Simulation summary

Q: What does r²SCAN give for Sc2AsCl2 (P-3m1)?
A: The Drude plasma frequency calculated with r2SCAN is 3.18 eV, the 300 K resistivity of 8-nm-wide square nanowires calculated with the r²SCAN functional is 34.5 μΩ·cm, the ρph(77 K) from Ziman's formula with r2SCAN is 3.84 μΩ·cm, the r2SCAN phonon-limited TCR at 300 K is 0.38 % per K, the electron transport lifetime τtr at 300 K (Drude model, r2SCAN) is 15.0 fs and the resistivity anisotropy ρ_max/ρ_min (r2SCAN) is 83.52.

Task: estimate the r²SCAN result for CaNiGeH (P4/nmm).
Answer: Drude plasma frequency calculated with r2SCAN 4.34 eV, 300 K resistivity of 8-nm-wide square nanowires calculated with the r²SCAN functional 27.6 μΩ·cm, ρph(77 K) from Ziman's formula with r2SCAN 4.94 μΩ·cm, temperature coefficient of the phonon-limited resistivity at 300 K 0.36 % per K, electron transport lifetime τtr at 300 K (Drude model, r2SCAN) 9.8 fs and resistivity anisotropy ρ_max/ρ_min (r2SCAN) 9.41

Task: estimate the r²SCAN result for SrRh2P2 (I4/mmm).
Answer: Drude plasma frequency calculated with r2SCAN 4.34 eV, 300 K resistivity of 8-nm-wide square nanowires calculated with the r²SCAN functional 46.5 μΩ·cm, ρph(77 K) from Ziman's formula with r2SCAN 5.98 μΩ·cm, r2SCAN phonon-limited TCR at 300 K 0.37 % per K, electron transport lifetime τtr at 300 K (Drude model, r2SCAN) 6.8 fs and resistivity anisotropy ρ_max/ρ_min (r2SCAN) 1.28

Q: What does r²SCAN give for the Ca-Al compound CaAl4 (I4/mmm)?
A: The Drude plasma frequency calculated with r2SCAN is 4.66 eV, the 300 K resistivity of 8-nm-wide square nanowires calculated with the r²SCAN functional is 35.2 μΩ·cm, the ρph(77 K) from Ziman's formula with r2SCAN is 3.89 μΩ·cm, the r2SCAN phonon-limited TCR at 300 K is 0.365 % per K, the electron transport lifetime τtr at 300 K (Drude model, r2SCAN) is 9.7 fs and the resistivity anisotropy ρ_max/ρ_min (r2SCAN) is 2.6.

Q: What does r²SCAN give for the strontium lanthanum hydride SrLaH4 (P4/mmm)?
A: The Drude plasma frequency calculated with r2SCAN is 3.27 eV, the 300 K resistivity of 8-nm-wide square nanowires calculated with the r²SCAN functional is 55.4 μΩ·cm, the ρph(77 K) from Ziman's formula with r2SCAN is 5.99 μΩ·cm, the r2SCAN phonon-limited TCR at 300 K is 0.41 % per K, the electron transport lifetime τtr at 300 K (Drude model, r2SCAN) is 13.4 fs and the resistivity anisotropy ρ_max/ρ_min (r2SCAN) is 1.07.

Q: What does r²SCAN give for the barium iridium germanide BaIrGe3 (I4mm)?
A: The Drude plasma frequency calculated with r2SCAN is 3.91 eV, the 300 K resistivity of 8-nm-wide square nanowires calculated with the r²SCAN functional is 37.6 μΩ·cm, the ρph(77 K) from Ziman's formula with r2SCAN is 5.06 μΩ·cm, the r2SCAN phonon-limited TCR at 300 K is 0.35 % per K, the electron transport lifetime τtr at 300 K (Drude model, r2SCAN) is 11.1 fs and the resistivity anisotropy ρ_max/ρ_min (r2SCAN) is 1.43.

Task: estimate the r²SCAN result for the Li-Au-Bi compound LiAu2Bi (Cmcm).
Answer: Drude plasma frequency calculated with r2SCAN 6.42 eV, 300 K resistivity of 8-nm-wide square nanowires calculated with the r²SCAN functional 29.6 μΩ·cm, ρph(77 K) from Ziman's formula with r2SCAN 4.92 μΩ·cm, r2SCAN phonon-limited TCR at 300 K 0.341 % per K, electron transport lifetime τtr at 300 K (Drude model, r2SCAN) 5.5 fs and resistivity anisotropy ρ_max/ρ_min (r2SCAN) 1.56

Task: estimate the r²SCAN result for the Sc-Ru-In compound Sc2RuIn (P4/mmm).
Answer: Drude plasma frequency calculated with r2SCAN 4.32 eV, 300 K resistivity of 8-nm-wide square nanowires calculated with the r²SCAN functional 15.8 μΩ·cm, ρph(77 K) from Ziman's formula with r2SCAN 2.21 μΩ·cm, r2SCAN phonon-limited TCR at 300 K 0.36 % per K, electron transport lifetime τtr at 300 K (Drude model, r2SCAN) 19.4 fs and electrical resistivity anisotropy ratio (max/min) 2.05

Task: estimate the r²SCAN result for AuCu3-type LaPb3.
Answer: Drude plasma frequency calculated with r2SCAN 6.64 eV, 300 K resistivity of 8-nm-wide square nanowires calculated with the r²SCAN functional 37.7 μΩ·cm, electron-phonon resistivity at 77 K in the Ziman approximation 5.50 μΩ·cm, r2SCAN phonon-limited TCR at 300 K 0.34 % per K, electron transport lifetime τtr at 300 K (Drude model, r2SCAN) 4.7 fs and resistivity anisotropy ρ_max/ρ_min (r2SCAN) 1

Q: What does r²SCAN give for Zr2CS MAX phase (P63/mmc)?
A: The Drude plasma frequency calculated with r2SCAN is 3.27 eV, the 300 K resistivity of 8-nm-wide square nanowires calculated with the r²SCAN functional is 37.5 μΩ·cm, the ρph(77 K) from Ziman's formula with r2SCAN is 1.32 μΩ·cm, the r2SCAN phonon-limited TCR at 300 K is 0.44 % per K, the electron mean free time in the Drude model at 300 K is 28.4 fs and the resistivity anisotropy ρ_max/ρ_min (r2SCAN) is 2.02.

Q: What does r²SCAN give for the barium nickel silicide Ba2NiSi3 (P-62m)?
A: The Drude plasma frequency calculated with r2SCAN is 2.71 eV, the 300 K resistivity of 8-nm-wide square nanowires calculated with the r²SCAN functional is 24.0 μΩ·cm, the ρph(77 K) from Ziman's formula with r2SCAN is 9.15 μΩ·cm, the r2SCAN phonon-limited TCR at 300 K is 0.368 % per K, the electron transport lifetime τtr at 300 K (Drude model, r2SCAN) is 12.5 fs and the resistivity anisotropy ρ_max/ρ_min (r2SCAN) is 11.43.

Q: What does r²SCAN give for the hafnium copper antimonide Hf2CuSb3 (P-4m2)?
A: The Drude plasma frequency calculated with r2SCAN is 3.94 eV, the 300 K resistivity of 8-nm-wide square nanowires calculated with the r²SCAN functional is 52.1 μΩ·cm, the ρph(77 K) from Ziman's formula with r2SCAN is 8.68 μΩ·cm, the r2SCAN phonon-limited TCR at 300 K is 0.35 % per K, the electron transport lifetime τtr at 300 K (Drude model, r2SCAN) is 7.1 fs and the electrical resistivity anisotropy ratio (max/min) is 4.01.

Task: estimate the r²SCAN result for the scandium thallium nitride Sc2TlN (P63/mmc).
Answer: Drude plasma frequency calculated with r2SCAN 4.34 eV, 300 K resistivity of 8-nm-wide square nanowires calculated with the r²SCAN functional 24.3 μΩ·cm, electron-phonon resistivity at 77 K in the Ziman approximation 2.87 μΩ·cm, r2SCAN phonon-limited TCR at 300 K 0.40 % per K, electron transport lifetime τtr at 300 K (Drude model, r2SCAN) 12.0 fs and resistivity anisotropy ρ_max/ρ_min (r2SCAN) 6.08

Q: What does r²SCAN give for L12 yttrium trialuminide (Pm-3m)?
A: The Drude plasma frequency calculated with r2SCAN is 5.96 eV, the 300 K resistivity of 8-nm-wide square nanowires calculated with the r²SCAN functional is 29.5 μΩ·cm, the ρph(77 K) from Ziman's formula with r2SCAN is 0.86 μΩ·cm, the temperature coefficient of the phonon-limited resistivity at 300 K is 0.386 % per K, the electron transport lifetime τtr at 300 K (Drude model, r2SCAN) is 16.8 fs and the resistivity anisotropy ρ_max/ρ_min (r2SCAN) is 1.

Task: estimate the r²SCAN result for the Yb-Rh-In compound YbRhIn5 (P4/mmm).
Answer: Drude plasma frequency calculated with r2SCAN 4.47 eV, 300 K resistivity of 8-nm-wide square nanowires calculated with the r²SCAN functional 26.4 μΩ·cm, ρph(77 K) from Ziman's formula with r2SCAN 2.62 μΩ·cm, r2SCAN phonon-limited TCR at 300 K 0.35 % per K, electron transport lifetime τtr at 300 K (Drude model, r2SCAN) 18.8 fs and electrical resistivity anisotropy ratio (max/min) 1.42

Task: estimate the r²SCAN result for La2PSe (R-3m).
Answer: Drude plasma frequency calculated with r2SCAN 4.01 eV, 300 K resistivity of 8-nm-wide square nanowires calculated with the r²SCAN functional 44.5 μΩ·cm, ρph(77 K) from Ziman's formula with r2SCAN 3.45 μΩ·cm, temperature coefficient of the phonon-limited resistivity at 300 K 0.361 % per K, electron transport lifetime τtr at 300 K (Drude model, r2SCAN) 14.3 fs and resistivity anisotropy ρ_max/ρ_min (r2SCAN) 1.19